DFT results

| crystal | symmetry | method | hole effective mass (harmonic mean over directions) [m₀] |
|---|---|---|---|
| YAlS3 | Imma | DFT (PBEsol) | 0.592 |